Computed values

According to r²SCAN, CaPd₉Sn₂ intermetallic (P4/mmm) has a g(EF) of 0.46 per eV per atom.